{"formula": "N on O's site in amorphous In-Ga oxide (In:Ga = 1:2)", "case": "at an O site originally bonded to Ga at 1.85 Å, In at 2.12 Å, In at 2.19 Å, Ga at 2.21 Å", "xc": "HISS", "remark": "a learned potential made the glass; not checked against measurements, and a related check on crystals missed; a single hole may be bound too weakly; one site in one model; a lower form of another sort isn't counted", "(+/0) charge transition level below the CBM [eV]": 0.39, "(0/-) charge transition level below the CBM [eV]": 3.49, "(+/0) charge transition level above the VBM [eV]": 3.49, "(0/-) charge transition level above the VBM [eV]": 0.39}
{"formula": "chlorine adatom on a single layer of GaS in vacuum, with no substrate", "xc": "HSE06", "remark": "such values missed their lab check", "(+/0) charge transition level above the VBM [eV]": 1.44, "(+/0) charge transition level below the CBM [eV]": 1.80, "Fermi-level position of the +1/0 charge-state transition, with the vacuum level as zero [eV]": -5.34, "(0/-) charge transition level above the VBM [eV]": 1.96, "(0/-) charge transition level below the CBM [eV]": 1.27, "Fermi-level position of the 0/-1 charge-state transition, with the vacuum level as zero [eV]": -4.81}
{"formula": "gas-phase electron-impact dissociative ionization e + GeHBr → GeBr⁺ + H + 2e", "xc": "r²SCAN-D4//ωB97X-D3(BJ)", "remark": "not checked against measurements", "thermodynamic threshold energy at 0 K [eV]": 10.09}
{"formula": "beta-Si3N4", "sg": "P63/m", "case": "Mg on Si's site, charge 0, spin 1, about Cs symmetry, nucleus: N with 2 Si at 1.73 to 1.74 Å and 1 Mg at 1.98 Å, with the most spin", "xc": "DD-PBE0 on HSE06 geometries", "¹⁴N Fermi contact hyperfine constant [MHz]": 11.5, "nitrogen-14 anisotropic hyperfine parameter (A∥ − a)/2 [MHz]": 17.7, "e²Qq/h (¹⁴N) [MHz]": 4.87, "local spin population from Voronoi analysis [electrons]": 0.734}
{"formula": "alpha-Al2O3", "sg": "R-3c", "case": "interstitial Rh, net spin 2 μB at charge +1 and 1 μB at charge 0", "xc": "r2SCAN", "remark": "such values missed their lab check", "lattice relaxation energy in charge state +1, starting from the relaxed structure of charge state 0 [eV]": 2.24, "Huang–Rhys factor in charge state +1, starting from the geometry of charge state 0": 80, "effective harmonic phonon energy of the q = +1 potential energy curve in the +1/0 configuration coordinate diagram [meV]": 24, "lattice relaxation energy in charge state 0, starting from the relaxed structure of charge state +1 [eV]": 1.97, "Huang–Rhys factor in charge state 0, starting from the geometry of charge state +1": 62, "effective harmonic phonon energy of the q = 0 potential energy curve in the +1/0 configuration coordinate diagram [meV]": 27}
{"formula": "gas-phase reaction TiF2 → TiF + F", "xc": "a collision-limit estimate on ωB97M(2)//PBE0-D3(BJ)", "remark": "not checked against measurements", "log₁₀ of the upper-bound high-pressure-limit rate coefficient in s⁻¹ at 200 °C": -52.4, "log₁₀ of the upper-bound high-pressure-limit rate coefficient in s⁻¹ at 300 °C": -40.4, "log₁₀ of the upper-bound high-pressure-limit rate coefficient in s⁻¹ at 400 °C": -32.0}
{"formula": "amorphous In-Ga-Zn-O (In:Ga:Zn = 2:3:1)", "case": "O atom (bonded to 1 In and 2 Ga; 2.60 Å from the defect) at interstitial H (charge -1; as H on metal; nearest metals Ga at 1.6 Å, In at 2.2 Å, Ga at 3.0 Å, Zn at 3.0 Å and Ga at 3.3 Å)", "xc": "r2SCAN", "remark": "not checked against measurements; a learned potential made the glass; usually not the lowest form at this charge; includes a lasting rearrangement of the glass; without the cell's charged background, about 0.2 eV higher per unit of positive charge; with the core hole its sign may differ", "initial-state contribution to the O 1s binding energy shift from the average over O atoms in the defect-free film [eV]": 0.21, "initial-state O 1s core-level shift (CLS) from the same atom's binding energy in the pristine structure [eV]": 0.02}
{"formula": "W_ads on the Se surface of free-standing monolayer 2H-WSSe (Janus)", "xc": "r²SCAN+rVV10", "remark": "the same atoms are lower as another defect; not checked against measurements", "binding energy of the free neutral atom to the sheet (positive if bound) [eV]": 1.09}
{"formula": "bare Mo(110) slab", "case": "F atom (in CF; bonded to C) of reacted CF2 (split into CF (on Mo) and F (on Mo)), adsorption density 0.89 nm⁻²", "xc": "RPBE ΔSCF on r²SCAN+rVV10 geometries", "remark": "not checked against measurements; other products may be lower", "F 1s XPS chemical shift referenced to F bonded to C in the free CF2 molecule after addition of the adsorbate-free surface's work function [eV]": -5.70}
{"formula": "the aqueous conversion of [Cu(C6H6O7)(H2O)3] (octahedral, doublet, ligand bound by 1 alcohol OH and 2 carboxyl O, protonated at carboxyl O and coordinated alcohol O) to [Cu(C6H6O7)(H2O)2] (square pyramidal, doublet, ligand bound by 1 alcohol OH and 2 carboxyl O, protonated at carboxyl O and coordinated alcohol O)", "case": "balanced by liquid water; ligand, in any protonation state: citrate", "xc": "ωB97M-V/SMD//B3LYP-D4 with no outer waters", "remark": "not checked against measurements", "standard Gibbs energy change at 25 °C [kJ/mol]": -2.0}
{"formula": "neutral O atom interacting with a neutral Tl atom in vacuum", "case": "lowest electronic state found, head-on collision, vs. center-of-mass energy", "xc": "scalar-relativistic LDA", "remark": "not checked against measurements; lacks spin-orbit coupling, which matters here", "r_min(E = 1 eV) [Å]": 1.485, "r_min(E = 3 eV) [Å]": 1.436, "r_min(E = 10 eV) [Å]": 1.324, "r_min(E = 30 eV) [Å]": 1.160, "r_min(E = 100 eV) [Å]": 0.931, "r_min(E = 300 eV) [Å]": 0.713}
{"formula": "the gas-phase reaction NbCl4I → NbCl4 + I", "xc": "PBE0-D3(BJ)", "remark": "not checked against measurements", "bond-breaking enthalpy at 298 K [kJ/mol]": 143.5, "ΔS of reaction at T = 298 K and p = 1 bar [J/(mol K)]": 138}
{"formula": "single-layer In2S3 with an α-In2Se3-type structure", "case": "at -2% biaxial strain, in a form that is polar, but stacked as AbBaC, on the polar form's lattice", "xc": "PBEsol", "remark": "not checked against measurements", "relative energy with respect to the polar structure [meV per 5-atom cell]": 8.95}
{"formula": "Ru on Ti's site in amorphous Ti42C17N41", "case": "mean over sites", "xc": "r2SCAN", "remark": "a learned potential made the glass", "q_Bader(Ru) [e]": 0.84, "atomic volume of Ru from Bader analysis [Å3]": 13.3, "m_Ru [μB]": 0.0, "dNN of Ru [Å]": 1.96}
{"formula": "gaseous Si(nPr)(NMe2)3", "xc": "PBE0-D3(BJ)", "permanent dipole moment [D]": 0.29, "energy of the highest-lying occupied molecular orbital [eV]": -5.72, "calculated HOMO-LUMO energy gap [eV]": 5.46, "ZPE [kJ/mol]": 901.8, "standard molar entropy at 298 K [J/(mol K)]": 580, "harmonic wavenumber of the strongest infrared band [cm^-1]": 1021}
{"formula": "the fcc Cu(111) / 4 atomic planes of fcc Rh(111) / fcc Cu(111) junction", "case": "listed from the bottom up, strained by up to 3.9%, close-packed rows parallel, the two leads aligned", "xc": "r²SCAN + Landauer transport", "remark": "this method missed its lab check on sharp joins of pure metals; an idealized interface", "resistance-area product [fΩ m²]": 0.265, "⟨R⟩, average electron reflection probability [%]": 22.7, "area-normalised Landauer conductance, G/A [×10¹⁵ S/m²]": 0.8568}